Computed values

GaB$_{4}$P$_{5}$ in Cm, #8, neutral antisite gallium on the phosphorus sublattice (GaP) (site 1 of 5), 30-atom cell by DFT (PBE) => computed electronic gap between occupied and empty levels 0.000 eV
titania in Imma, #74, neutral missing titanium atom (VTi), under +3% of biaxial strain in the (100) plane, 30-atom cell by DFT (PBEsol) => computed electronic gap between occupied and empty levels 0.000 eV
WMoO$_{6}$ in P4cc, #103, tantalum-for-tungsten substitution (TaW), 1 in 4 by RPBE => computed electronic gap between occupied and empty levels 0.000 eV
SiGe in P1, neutral Ge vacancy (site 3 of 4), 32-atom cell by DFT (PBE) => computed electronic gap between occupied and empty levels 0.000 eV
BaAg$_{2}$SnSe$_{4}$ in I222, #23, cadmium-for-silver substitution (CdAg), 12.5% Cd by DFT-LDA => computed electronic gap between occupied and empty levels 0.000 eV
GaAl$_{3}$P$_{2}$Sb$_{2}$ in R3m, #160 by revTPSS => computed electronic gap between occupied and empty levels 0.000 eV
ε-indium monoselenide, germanium-for-indium substitution (GeIn) (site 2 of 2), under +1.5% of biaxial strain in the (0001) plane, 1 in 16 by PBE+D3(BJ) (remark: doubtful: the moment doesn't fit the electron count, so bands are partly filled on this k-mesh) => computed electronic gap between occupied and empty levels 0.000 eV
AgBiAsI in R3m, #160, sulfur-for-arsenic substitution (SAs), 14.3% S by DFT-LDA => computed electronic gap between occupied and empty levels 0.000 eV